DFT (r2SCAN) predicts that Na2ZnGeS3Te (space group Cm) has a mean distance from the Na site to its 5 nearest neighbours of 2.958 Å.
DFT (r2SCAN) predicts that monoclinic SrNa2SiSSe3 (space group Cm) has a mean distance from the Na site to its 5 nearest neighbours of 2.984 Å.